First-principles data

Mg3Cd3Zn2S8 (P-4), Ag substituting for Mg (site 1 of 2), 1 in 6 by r2SCAN+D3(BJ) => substitutional energy 4.0 eV